Calculated properties

## triclinic K2CdFeCl6 in No. 2
r2SCAN+U+rVV10 results
Cl 3p PDOS per atom integrated over occupied states: 5.7
barycentre of the filled part of the Cl 3p band referenced to the valence band edge Ev: -2.30 eV

## LaTa2Ru2 in I4/mmm
r2SCAN meta-GGA results
Ru 4d PDOS per atom integrated over occupied states: 7.3
centre of gravity of the occupied Ru 4d states with respect to the Fermi energy: -2.69 eV

## rhombohedral RbErS2 in No. 166
r2SCAN+rVV10 results
Rb 4p PDOS per atom integrated over occupied states: 6.0
barycentre of the filled part of the Rb 4p band referenced to the valence band edge Ev: -10.21 eV
Er 5d PDOS per atom integrated over occupied states: 1.8
S 3p PDOS per atom integrated over occupied states: 4.9
barycentre of the filled part of the S 3p band referenced to the valence band edge Ev: -1.50 eV

## orthorhombic GdCoGa2 in No. 65
r2SCAN meta-GGA results
Ga 4s PDOS per atom integrated over occupied states: 1.1
centre of gravity of the occupied Ga 4s states with respect to the Fermi energy: -6.64 eV
Ga 4p PDOS per atom integrated over occupied states: 2.3
centre of gravity of the occupied Ga 4p states with respect to the Fermi energy: -2.74 eV

## Sn2SeS in Pmn21
r2SCAN+rVV10 results
Sn 5s PDOS per atom integrated over occupied states: 1.8
barycentre of the filled part of the Sn 5s band referenced to the valence band edge Ev: -5.87 eV
Sn 5p PDOS per atom integrated over occupied states: 1.8
Se 4p PDOS per atom integrated over occupied states: 4.5
barycentre of the filled part of the Se 4p band referenced to the valence band edge Ev: -2.98 eV
S 3p PDOS per atom integrated over occupied states: 4.6

## monoclinic Sc3In2Te6 in No. 12
r2SCAN+rVV10 results
Sc 3d PDOS per atom integrated over occupied states: 1.7
centre of gravity of the occupied Sc 3d states with respect to the Fermi energy: -2.29 eV
In 5s PDOS per atom integrated over occupied states: 1.6
centre of gravity of the occupied In 5s states with respect to the Fermi energy: -3.74 eV
In 5p PDOS per atom integrated over occupied states: 1.3
Te 5s PDOS per atom integrated over occupied states: 1.7

## tetragonal W4Mo3 in No. 139
r2SCAN meta-GGA results
W 5d PDOS per atom integrated over occupied states: 4.9
centre of gravity of the occupied W 5d states with respect to the Fermi energy: -3.19 eV
Mo 4d PDOS per atom integrated over occupied states: 5.2
centre of gravity of the occupied Mo 4d states with respect to the Fermi energy: -3.07 eV

## monoclinic Rb3K2AtO6 in No. 12
r2SCAN meta-GGA results
Rb 4p PDOS per atom integrated over occupied states: 5.9
barycentre of the filled part of the Rb 4p band referenced to the valence band edge Ev: -9.95 eV
K 3p PDOS per atom integrated over occupied states: 6.0
barycentre of the filled part of the K 3p band referenced to the valence band edge Ev: -11.81 eV
At 6p PDOS per atom integrated over occupied states: 1.6
barycentre of the filled part of the At 6p band referenced to the valence band edge Ev: -4.62 eV

## tetragonal Ra2InO3Br in No. 129
r2SCAN meta-GGA results
Br 4p PDOS per atom integrated over occupied states: 5.7
barycentre of the filled part of the Br 4p band referenced to the valence band edge Ev: -1.88 eV

## orthorhombic La2NiPdZn4 in No. 38
r2SCAN meta-GGA results
Pd 4d PDOS per atom integrated over occupied states: 9.3
centre of gravity of the occupied Pd 4d states with respect to the Fermi energy: -3.64 eV
Zn 3d PDOS per atom integrated over occupied states: 10
centre of gravity of the occupied Zn 3d states with respect to the Fermi energy: -7.28 eV

## cubic Y4NiAg in No. 216
r2SCAN meta-GGA results
Y 4d PDOS per atom integrated over occupied states: 2.1
centre of gravity of the occupied Y 4d states with respect to the Fermi energy: -1.33 eV
Ni 3d PDOS per atom integrated over occupied states: 8.9
centre of gravity of the occupied Ni 3d states with respect to the Fermi energy: -2.09 eV
Ag 4d PDOS per atom integrated over occupied states: 9.7
centre of gravity of the occupied Ag 4d states with respect to the Fermi energy: -4.92 eV

## Ag2Mo3O10 in C2/m
r2SCAN meta-GGA results
Ag 4d PDOS per atom integrated over occupied states: 9.8
barycentre of the filled part of the Ag 4d band referenced to the valence band edge Ev: -1.89 eV
Mo 4d PDOS per atom integrated over occupied states: 3.3
barycentre of the filled part of the Mo 4d band referenced to the valence band edge Ev: -5.53 eV
O 2p PDOS per atom integrated over occupied states: 4.8
barycentre of the filled part of the O 2p band referenced to the valence band edge Ev: -3.87 eV

## tetragonal Na2Mn2OSe2 in No. 139
r2SCAN meta-GGA results
Mn 3d PDOS per atom integrated over occupied states: 5.3
barycentre of the filled part of the Mn 3d band referenced to the valence band edge Ev: -3.26 eV
O 2p PDOS per atom integrated over occupied states: 5.2
barycentre of the filled part of the O 2p band referenced to the valence band edge Ev: -4.91 eV
Se 4p PDOS per atom integrated over occupied states: 5.2
barycentre of the filled part of the Se 4p band referenced to the valence band edge Ev: -2.93 eV

## rhombohedral CsBe2AcF8 in No. 148
r2SCAN meta-GGA results
Cs 5p PDOS per atom integrated over occupied states: 5.9
barycentre of the filled part of the Cs 5p band referenced to the valence band edge Ev: -3.79 eV
Ac 6d PDOS per atom integrated over occupied states: 0.8
barycentre of the filled part of the Ac 6d band referenced to the valence band edge Ev: -2.83 eV
Ac 5f PDOS per atom integrated over occupied states: 0.4
barycentre of the filled part of the Ac 5f band referenced to the valence band edge Ev: -2.24 eV

## tetragonal YPt7Bi2P2 in No. 139
r2SCAN meta-GGA results
Bi 6p PDOS per atom integrated over occupied states: 3.0
centre of gravity of the occupied Bi 6p states with respect to the Fermi energy: -3.35 eV
P 3p PDOS per atom integrated over occupied states: 3.4
centre of gravity of the occupied P 3p states with respect to the Fermi energy: -5.15 eV

## triclinic C28H40B2N8Ni in No. 2
r2SCAN+rVV10 results
B 2p PDOS per atom integrated over occupied states: 1.7
barycentre of the filled part of the B 2p band referenced to the valence band edge Ev: -4.64 eV
C 2p PDOS per atom integrated over occupied states: 3.0
barycentre of the filled part of the C 2p band referenced to the valence band edge Ev: -4.76 eV

## tetragonal TiVIr6 in No. 123
r2SCAN meta-GGA results
Ti 3d PDOS per atom integrated over occupied states: 2.8
centre of gravity of the occupied Ti 3d states with respect to the Fermi energy: -2.77 eV
V 3d PDOS per atom integrated over occupied states: 3.8
centre of gravity of the occupied V 3d states with respect to the Fermi energy: -2.59 eV
Ir 5d PDOS per atom integrated over occupied states: 7.9
centre of gravity of the occupied Ir 5d states with respect to the Fermi energy: -3.55 eV

## PtAg6Au in P4/mmm
r2SCAN meta-GGA results
Pt 5d PDOS per atom integrated over occupied states: 9.3
centre of gravity of the occupied Pt 5d states with respect to the Fermi energy: -2.20 eV
Ag 4d PDOS per atom integrated over occupied states: 9.9
centre of gravity of the occupied Ag 4d states with respect to the Fermi energy: -4.56 eV
Au 5d PDOS per atom integrated over occupied states: 9.8
centre of gravity of the occupied Au 5d states with respect to the Fermi energy: -4.29 eV

## monoclinic Ca2Cu2Al3 in No. 12
r2SCAN meta-GGA results
Cu 3d PDOS per atom integrated over occupied states: 9.7
centre of gravity of the occupied Cu 3d states with respect to the Fermi energy: -3.71 eV
Al 3p PDOS per atom integrated over occupied states: 2.8
centre of gravity of the occupied Al 3p states with respect to the Fermi energy: -2.83 eV

## triclinic C7H17Cl3NOTa in No. 2
r2SCAN+rVV10 results
C 2p PDOS per atom integrated over occupied states: 3.1
barycentre of the filled part of the C 2p band referenced to the valence band edge Ev: -4.26 eV
O 2p PDOS per atom integrated over occupied states: 4.6
barycentre of the filled part of the O 2p band referenced to the valence band edge Ev: -4.06 eV
Cl 3p PDOS per atom integrated over occupied states: 5.4
barycentre of the filled part of the Cl 3p band referenced to the valence band edge Ev: -2.21 eV

## monoclinic Cs3NpF7 in No. 8
r2SCAN+U results
Cs 5p PDOS per atom integrated over occupied states: 6.0
barycentre of the filled part of the Cs 5p band referenced to the valence band edge Ev: -6.78 eV
Np 6d PDOS per atom integrated over occupied states: 1.2
barycentre of the filled part of the Np 6d band referenced to the valence band edge Ev: -4.02 eV
Np 5f PDOS per atom integrated over occupied states: 3.6
barycentre of the filled part of the Np 5f band referenced to the valence band edge Ev: -0.71 eV

## hexagonal Rh6Sn5B2 in No. 189
r2SCAN meta-GGA results
B 2p PDOS per atom integrated over occupied states: 2.4
centre of gravity of the occupied B 2p states with respect to the Fermi energy: -4.84 eV

## Mg3Ag2Bi in P4/mmm
r2SCAN meta-GGA results
Ag 4d PDOS per atom integrated over occupied states: 9.9
centre of gravity of the occupied Ag 4d states with respect to the Fermi energy: -5.47 eV
Bi 6s PDOS per atom integrated over occupied states: 1.9
centre of gravity of the occupied Bi 6s states with respect to the Fermi energy: -11.20 eV
Bi 6p PDOS per atom integrated over occupied states: 3.9
centre of gravity of the occupied Bi 6p states with respect to the Fermi energy: -3.14 eV

## Ba2MgSn in Fm-3m
r2SCAN meta-GGA results
Ba 5p PDOS per atom integrated over occupied states: 6.0
centre of gravity of the occupied Ba 5p states with respect to the Fermi energy: -14.36 eV
Sn 5s PDOS per atom integrated over occupied states: 1.8
centre of gravity of the occupied Sn 5s states with respect to the Fermi energy: -6.80 eV
Sn 5p PDOS per atom integrated over occupied states: 4.1
centre of gravity of the occupied Sn 5p states with respect to the Fermi energy: -1.37 eV

## orthorhombic CrFe4 in No. 69
r2SCAN meta-GGA results
Cr 3d PDOS per atom integrated over occupied states: 5.2
centre of gravity of the occupied Cr 3d states with respect to the Fermi energy: -2.22 eV
Fe 3d PDOS per atom integrated over occupied states: 6.8
centre of gravity of the occupied Fe 3d states with respect to the Fermi energy: -2.40 eV

## trigonal ordered InSe0.5S0.5 in No. 156
r2SCAN+rVV10 results
In 5s PDOS per atom integrated over occupied states: 1.3
barycentre of the filled part of the In 5s band referenced to the valence band edge Ev: -4.29 eV
In 5p PDOS per atom integrated over occupied states: 1.4
Se 4p PDOS per atom integrated over occupied states: 4.5
barycentre of the filled part of the Se 4p band referenced to the valence band edge Ev: -3.43 eV
S 3p PDOS per atom integrated over occupied states: 4.6

## rhombohedral Hf2C in No. 166
r2SCAN meta-GGA results
Hf 5d PDOS per atom integrated over occupied states: 2.9
centre of gravity of the occupied Hf 5d states with respect to the Fermi energy: -2.57 eV
C 2p PDOS per atom integrated over occupied states: 3.3
centre of gravity of the occupied C 2p states with respect to the Fermi energy: -3.76 eV

## orthorhombic C5H5NO2 in No. 19
r2SCAN+rVV10 results
C 2p PDOS per atom integrated over occupied states: 2.6
barycentre of the filled part of the C 2p band referenced to the valence band edge Ev: -5.18 eV
H 1s PDOS per atom integrated over occupied states: 0.6
barycentre of the filled part of the H 1s band referenced to the valence band edge Ev: -6.66 eV
O 2p PDOS per atom integrated over occupied states: 4.7
barycentre of the filled part of the O 2p band referenced to the valence band edge Ev: -3.90 eV

## hexagonal hafnium metal in No. 191
r2SCAN meta-GGA results
Hf 5d PDOS per atom integrated over occupied states: 3.1
centre of gravity of the occupied Hf 5d states with respect to the Fermi energy: -1.67 eV

## triclinic ThV2O7·2H2O in No. 2
r2SCAN meta-GGA results
Th 6d PDOS per atom integrated over occupied states: 1.3
barycentre of the filled part of the Th 6d band referenced to the valence band edge Ev: -3.07 eV
Th 5f PDOS per atom integrated over occupied states: 0.5
barycentre of the filled part of the Th 5f band referenced to the valence band edge Ev: -1.94 eV
V 3d PDOS per atom integrated over occupied states: 2.9
barycentre of the filled part of the V 3d band referenced to the valence band edge Ev: -2.91 eV

## orthorhombic nickel monoboride in No. 62
r2SCAN meta-GGA results
Ni 3d PDOS per atom integrated over occupied states: 8.7
centre of gravity of the occupied Ni 3d states with respect to the Fermi energy: -2.91 eV
B 2p PDOS per atom integrated over occupied states: 2.7
centre of gravity of the occupied B 2p states with respect to the Fermi energy: -5.91 eV

## hexagonal ordered Y2CTe0.5S0.5 in No. 187
r2SCAN meta-GGA results
Y 4d PDOS per atom integrated over occupied states: 1.8
C 2p PDOS per atom integrated over occupied states: 3.4
centre of gravity of the occupied C 2p states with respect to the Fermi energy: -1.57 eV
Te 5s PDOS per atom integrated over occupied states: 1.6
centre of gravity of the occupied Te 5s states with respect to the Fermi energy: -11.44 eV
Te 5p PDOS per atom integrated over occupied states: 4.6